DFT results

At the r2SCAN level, a Si vacancy near the interface of SiO2 on 4H-SiC(11-20) (3.8 Å inside the 4H-SiC as measured from interface 2, site with 4 bonds to C) (remark: one site in one model; the same calculation in HSE06 missed its lab check) shows a trap energy E$_{T}$ − E$_{V}$ for the -1/-2 transition, with E$_{V}$ of 4H-SiC of 1.91 eV and a trap energy E$_{T}$ − E$_{V}$ for the -2/-3 transition, with E$_{V}$ of 4H-SiC of 2.45 eV.